{"formula": "InCsCl4", "sg": "Pnma", "xc": "r2SCAN+rVV10", "theoretical band gap [eV]": 4.37}
{"formula": "CdNa2GeO4", "sg": "Pmn21", "xc": "r2SCAN", "theoretical band gap [eV]": 2.57}
{"formula": "Ta3SeI7", "sg": "P63mc", "xc": "rev-vdW-DF2", "theoretical band gap [eV]": 0.53}
{"formula": "PdHgCd2", "sg": "Fm-3m", "xc": "r2SCAN", "theoretical band gap [eV]": 0.00}
{"formula": "Ca2MgCd3", "sg": "P63/mmc", "xc": "r2SCAN", "theoretical band gap [eV]": 0.00}
{"formula": "CuLiS4", "sg": "Pna21", "xc": "r2SCAN", "theoretical band gap [eV]": 0.00}
{"formula": "VCs2OF5", "sg": "I4mm", "xc": "PBEsol", "theoretical band gap [eV]": 2.97}
{"formula": "SnSrN2", "sg": "P63/mmc", "xc": "HSE06", "theoretical band gap [eV]": 2.07}
{"formula": "InCuBaS3", "sg": "Cmcm", "xc": "r2SCAN", "theoretical band gap [eV]": 0.69}
{"formula": "Ra3B2Se6", "sg": "R-3c", "xc": "r2SCAN+rVV10", "theoretical band gap [eV]": 2.83}
{"formula": "Sr2SF2", "sg": "P-3m1", "xc": "HSE06", "theoretical band gap [eV]": 4.62}
{"formula": "Mn3SeS2", "sg": "I4/mmm", "xc": "HSE06+D3", "theoretical band gap [eV]": 2.50}
{"formula": "bismuth ferrite", "sg": "R3c", "xc": "LDA", "theoretical band gap [eV]": 0.48}
{"formula": "CsNaPdP2", "sg": "Cmcm", "xc": "r2SCAN+rVV10", "theoretical band gap [eV]": 0.64}
{"formula": "Hg2BrF3", "sg": "Cm", "xc": "HSE06+D3", "theoretical band gap [eV]": 2.79}
{"formula": "PbSr3S4", "sg": "Pm-3m", "xc": "HSE06", "theoretical band gap [eV]": 1.93}